Calculated properties

In3SbTe3 (Cm), carriers: electrons | DFT-HSE06 | min[E_CB2(k) − E_CB1(k)] for k near the CBM (HSE06, up to 5 eV) 0.46 eV
Sn3S4 (C2/m) | DFT-HSE06 | min[E_CB2(k) − E_CB1(k)] for k near the CBM (HSE06, up to 5 eV) 1.94 eV | heavier-carrier mean m* from HSE06 0.40 m₀
CdIn₂GeAs₄ (I4̄2m) | DFT-HSE06 | min[E_CB2(k) − E_CB1(k)] for k near the CBM (HSE06, up to 5 eV) 1.39 eV
Pb₃TiO₅ (P2₁), carriers: electrons | DFT-HSE06 | min[E_CB2(k) − E_CB1(k)] for k near the CBM (HSE06, up to 5 eV) 0.11 eV
Sb₂Cl₇F₃ (C2) | DFT-HSE06 | min[E_CB2(k) − E_CB1(k)] for k near the CBM (HSE06, up to 5 eV) 0.75 eV | limited conduction-band DOS effective mass from HSE06 0.797 m₀
SrAg₂GeS₄ (I222) | DFT-HSE06 | min[E_CB2(k) − E_CB1(k)] for k near the CBM (HSE06, up to 5 eV) 1.54 eV
inverse perovskite Ba₃GeO (Pnma) | DFT-HSE06 | min[E_CB2(k) − E_CB1(k)] for k near the CBM (HSE06, up to 5 eV) 0.14 eV
In3VO7 (Cmcm) | DFT-HSE06 | min[E_CB2(k) − E_CB1(k)] for k near the CBM (HSE06, up to 5 eV) 0.10 eV | heavier of the HSE06 electron and hole DOS masses 2.32 m₀
Cu₂HgSiTe₃S (Cm) | DFT-HSE06 | min[E_CB2(k) − E_CB1(k)] for k near the CBM (HSE06, up to 5 eV) 1.29 eV
Zn₂GaO₂N (P6₃mc) | DFT-HSE06 | min[E_CB2(k) − E_CB1(k)] for k near the CBM (HSE06, up to 5 eV) 1.19 eV
PtGeTe (P2₁3) | DFT-HSE06 | min[E_CB2(k) − E_CB1(k)] for k near the CBM (HSE06, up to 5 eV) 0.00 eV
rocksalt SrTe (Fm3̄m) | DFT-HSE06 | min[E_CB2(k) − E_CB1(k)] for k near the CBM (HSE06, up to 5 eV) 2.27 eV | heavier of the HSE06 electron and hole DOS masses 0.884 m₀